First-principles data

Calculations on the recoil ejection of CuCl from the surface of initially bare Cu(111), then modified (added Cl: 9.1 per nm²) (kick along the outward normal to the group CuCl as a whole with ligands that it shared with its neighbours, which has 9 Cu-Cu, 2 Cu-Cl and 2 Cl-Cu bonds to the surface and whose Cu lies 1.60 Å below the highest atom, 0.66 nm² cell at 0 K, one trajectory after a recoil of 5.297 eV) with r2SCAN molecular dynamics yield a max. displacement in the slab as the CuCl group gets clear of 2.47 angstrom.

Calculations on the recoil ejection of SiF3 from the surface of HF-modified H-Si(110) (originally one H on each top Si, 2.4 HF/nm² added) (COM kick to SiF₃ along the outward normal, E_recoil = 5.433 eV, 1 Si-Si bond to slab, group's Si at depth 0.95 Å from topmost atom, A_cell = 1.25 nm², T = 0 K, one run) with r2SCAN molecular dynamics yield a max. displacement in the slab as the SiF₃ group gets clear of 1.47 angstrom.

With r2SCAN molecular dynamics, we obtain for the recoil ejection of HF from the surface of initially bare amorphous HfO2, then modified (added HF: 10.0 per nm²) (kick along the outward normal to the group HF as a whole, which has 1 F-Hf bond to the surface and whose F lies 1.84 Å below the highest atom, 1.19 nm² cell at 0 K, one trajectory after a recoil of 1.57 eV) (remark: may be off, as the trajectory didn't conserve energy well; a learned potential made the glass) a max. displacement in the slab as the HF group gets clear of 0.42 angstrom.

With r2SCAN molecular dynamics, we obtain for the recoil ejection of SiF from the surface of SiO₂(0001) (α-quartz) slab with a bare, siloxane-closed surface and 0.7 HF per nm² added (SiF with 3 Si-O bonds to the surface given 23.94 eV of translational energy straight out along the normal, its Si starting 1.52 Å under the highest atom, single run in a 1.44 nm² cell at 0 K) a max. displacement in the slab as the SiF group gets clear of 1.01 angstrom.